First-principles data

## YMgAu2 (Fm-3m)
r2SCAN results
average volume per atom: 20.5 A^3/atom

## HfCrB4 (Cmmm)
PBE results
site magnetic moment (max.): 0.71 μ_B
Js: 0.00 T
absolute DOS spin polarization at EF: 0.0 %
energy by which FM order is favored over the best competing order: -28 meV per magnetic atom

## LaSnO2Cl (I4mm)
r2SCAN results
average volume per atom: 19.6 A^3/atom

## LaBi2Te2I5 (Pm)
r2SCAN results
average volume per atom: 42.9 A^3/atom

## LaThN2Cl (P3m1), temperature: 300
Boltzmann equation in PET-MAD, on a structure that the potential relaxed and DFT didn't results
directionally averaged lattice contribution to the thermal conductivity at 300 K (MLFF + BTE): 7.70 W m-1 K-1
MLIP-BTE lattice thermal conductivity κL in the best-conducting direction at 300 K: 10.60 W m-1 K-1
min. principal κL (300 K, BTE, MLIP): 1.91 W m-1 K-1
lattice thermal conductivity anisotropy ratio κ_max/κ_min at 300 K (BTE, machine-learned potential): 5.55
isotopically pure mean κL at 300 K (MLIP, BTE): 7.74 W m-1 K-1
phonon ⟨Γ/ω⟩ at 300 K (MLIP, BTE): 1.5 %

## rhombohedral NaAsF6 (R-3), gap: HSE06, wavelength: 589, thickness: 500
r2SCAN with independent particles and HSE06's gap results
ε∞ (IPA): 1.87

## K2ZnTiSe4 (I-4)
r2SCAN+rVV10 results
net magnetic moment μ: 0.00 Bohr magnetons per atom

## KAlSiO4 (I-4)
HSE06 results
calculated smallest direct band-gap energy Eg,dir: 6.49 eV

## TlMgMoO4(OH) (Pna2_1), treated as non-magnetic
r2SCAN+rVV10 results
formation energy from the elements: -1.99 eV per atom

## Ti2MoRu (Fm-3m)
r2SCAN results
energy width of the hyperbolic regime: 0.00 eV
CIELAB chroma C*ab: 4
CIE 1976 lightness (L*): 78
CIELAB a*: 1
CIE b*: -3
lowest plasma energy Ep over electric-field directions: 7.14 eV

## Hf3N4 (R-3m)
r2SCAN+rVV10 results
minimum optical phonon frequency at q = 0: 62 cm-1
maximum zone-center phonon frequency with LO-TO splitting: 790 cm-1
average frequency of the IR-active modes: 143 cm-1

## Li3CuO2 (R-3m)
HSE06 results
calculated E_gap: 3.64 eV

## behierite (TaBO4)
HSE06 results
calculated smallest direct band-gap energy Eg,dir: 5.29 eV
bandgap calculated with spin–orbit coupling (SOC): 5.25 eV

## Ru2VGa (Cmcm)
PBE results
D_calc: 9.83 g/cc
energy above the lowest-energy combination of other phases: 23 meV/atom
atomisation energy per atom: 5.81 eV per atom
DOS at the Fermi level: 0.29 per eV per atom

## Li3NiCu2Al3 (P-62m)
PBE results
net magnetic moment μ: 0.00 Bohr magnetons per atom

## LiGaO2 (Fd-3m)
r2SCAN results
D_calc: 5.16 g/cc
atomisation energy per atom: 4.70 eV per atom
lab value: LiGaO2 (orthorhombic, Pna21): density 4.17 g/cm³ (single crystal)

## Na3Ba2TaO6 (Fddd), temperature: 300
Boltzmann equation in PET-MAD, on a structure that the potential relaxed and DFT didn't results
directionally averaged lattice contribution to the thermal conductivity at 300 K (MLFF + BTE): 1.47 W m-1 K-1
MLIP-BTE lattice thermal conductivity κL in the best-conducting direction at 300 K: 1.62 W m-1 K-1
min. principal κL (300 K, BTE, MLIP): 1.27 W m-1 K-1
lattice thermal conductivity anisotropy ratio κ_max/κ_min at 300 K (BTE, machine-learned potential): 1.27
isotopically pure mean κL at 300 K (MLIP, BTE): 1.48 W m-1 K-1
phonon ⟨Γ/ω⟩ at 300 K (MLIP, BTE): 5.2 %

## SrPd2Si2 (I4/mmm)
PBEsol, fully quasi-harmonic results
average linear CTE at 300 K from full quasi-harmonic PBEsol calculations: 14.6 ×10⁻⁶ K⁻¹

## CuHg4 (Im-3m)
r2SCAN results
net magnetic moment μ: 0.00 Bohr magnetons per atom

## KSm2Sb3Se8 (Pnma)
r2SCAN+rVV10 results
average volume per atom: 27.1 A^3/atom

## half-Heusler MgNiSb
isotropic Eliashberg theory in PBEsol results
superconducting Tc within the isotropic approximation to Eliashberg theory: 0.0 K

## Rb2Ge2Si2O7 (R-3m)
HSE06 results
calculated E_gap: 4.83 eV

## BaAg2Te2 (P-3m1)
r2SCAN+rVV10 results
average volume per atom: 30.8 A^3/atom

## AlAsSe3 (Cmc2_1)
r2SCAN+rVV10 results
formation energy from the elements: -0.52 eV per atom

## Li2MgBr4 (Pc)
r2SCAN results
hydrostatic piezoelectric coefficient dh: 1.1 pC/N
highest piezoelectric charge constant in shear: 23.6 pC/N
k²_max (thickness-shear mode): 8.3 %

## Li5Hg2Bi5 (P4mm)
r2SCAN+rVV10 results
solar absorptance of a flat surface: 18 %
localized surface plasmon resonance quality factor −ε1/ε2 at 633 nm: 1.63
reflectance (633 nm): 83 %
visible light transmission (VLT) at 10 nm film thickness: 28 %
difference in %R between polarizations (λ = 633 nm): 14 points

## LiTbW2O8 (P1)
r2SCAN results
average volume per atom: 12.3 A^3/atom

## CdAs2O6 (P-31m)
r2SCAN results
high-frequency dielectric constant: 3.77
minimum optical phonon frequency at q = 0: 134 cm-1
maximum zone-center phonon frequency with LO-TO splitting: 773 cm-1

## K4ZrSe4 (P-43m)
an independent-particle absorption spectrum (r2SCAN, shifted to HSE06's gap) results
birefringence (λ = 589 nm): 0.000
real part of the complex refractive index at 589 nm: 2.13
calculated energy of the absorption threshold above the fundamental gap: 0.10 eV

## Mg3CuAl3Si2 (P-62m)
PBEsol, quasi-harmonic to first order results
αL (directional mean, 300 K, PBEsol): 15.9 ×10⁻⁶ K⁻¹
mean linear CTE (300–1000 K, PBEsol): 17.2 ×10⁻⁶ K⁻¹
average Grüneisen parameter at 300 K (PBEsol): 1.65

## Li9Y (P4/nmm)
r2SCAN results
average volume per atom: 22.3 A^3/atom

## ScBO3 (Cmc2_1)
r2SCAN results
D_calc: 3.00 g/cc
atomisation energy per atom: 6.93 eV per atom
lab value: ScBO3 (calcite type, R-3c): density 3.45 g/cm³